Calculated properties

With r²SCAN with HSE06 band edges, we obtain for an interstitial H atom (Hᵢ) in pyrite-type GeN₂ (in the growth limit that most favours this defect) a formation energy with Fermi level in mid gap of 2.96 eV.